Simulation summary

With B2GP-PLYP-D3(BJ)//ωB97X-D3(BJ), we obtain for the gas-phase dissociation ZrF(OH)3 → ZrF(OH)2 + OH (remark: not checked against measurements) a bond dissociation energy (BDE) at 0 K of 5.45 eV.
Calculations on [TiO(CHO2)(OH)(H2O)3] in water (distorted octahedral, singlet, ligand bound by 1 carboxyl O; ligand, in any protonation state: formate) with ωB97M-V/SMD//B3LYP-D4 with no outer waters yield a HOMO energy level (E_HOMO) of -10.685 eV, a LUMO eigenvalue (state may have diffuse character) of 0.608 eV, a solvation energy ΔE_solv in implicit solvent of -192.9 kJ/mol and a molecular dipole moment of 13.21 D.
Calculations on an ordered monolayer of the alkene C6H12 (Si-H* + R-CH=CH2 → Si-CH2CH2R*, R = butyl) on Si(111) with a full monolayer of atomic H in atop positions (3.91 molecules/nm², 2 per cell) with rev-vdW-DF2 yield a number of gauche torsions along the tails, N_g of 0 per cell, an average number of molecule–surface bonds of 1 per molecule and a mean d(C_mol–Si_surf) of 1.92 Å.
Calculations on an O atom (bonded to 2 Ga and 1 Zn at 1.83 to 2.00 Å) in amorphous mixed oxide of indium, gallium and zinc in the atomic proportions 2:3:1 (pristine, quenched model 1) with r2SCAN with semicore states (remark: such values missed their lab check; a learned potential made the glass) yield a ¹⁷O quadrupolar coupling constant C_Q of 4.23 MHz.
Calculations on an In atom (bonded to 4 O at 1.96 to 2.17 Å; 6.0 Å from the defect's centre; 0.3 Å into the amorphous SiO2 from the interface) at an O vacancy with added N (charge +3; spin moment 2 μB; 0.2 Å into the amorphous InGaZnO4 from the interface) in a stack of amorphous SiO2 on amorphous InGaZnO4 with HSE06 ΔSCF (remark: atoms' shifts narrowly missed their lab check; one small model of the interface; the mean of any spin-split line; includes a wider rearrangement of the stack; atoms move off their sites; includes this model's interface dipole) yield a ΔBE(In 3d) vs. the interior mean of defect-free amorphous InGaZnO4 of 1.58 eV.
With HISS, we obtain for an O vacancy near the interface of amorphous HfO2 on amorphous In3GaZn2O8 (1.1 Å into the amorphous HfO2 from interface 1, at a site bonded to 2 Hf + 1 Zn) (remark: one site in one model; one charge is only metastable; a lower structure may be missing; the same calculation in HSE06 missed its lab check) a Fermi level above the amorphous In3GaZn2O8 VBM at which charge states +2 and 0 have equal formation energy of 3.64 eV.
With r2SCAN meta-GGA, we obtain for the point defect Si_i in wurtzite aluminum nitride in #186 (remark: the guest may have taken a host atom's site) a net atomic charge of Si from Bader analysis, defect charge state +4 of 3.13 e.
With r2SCAN meta-GGA, we obtain for a Zn atom (bonded to 4 O; 3.93 Å from the defect) at interstitial H (charge -1; as H on metal; nearest metals Ga at 1.6 Å, In at 2.6 Å, Zn at 2.7 Å, In at 3.4 Å and Ga at 3.6 Å) in underdense amorphous InGaZnO4 of density 4.75 g/cm³ (remark: such values missed their lab check; a learned potential made the glass; usually not the lowest form at this charge; the sign means little, as η is near 1) a ⁶⁷Zn quadrupolar coupling constant C_Q of -25.5 MHz and an electric field gradient asymmetry parameter of 0.95.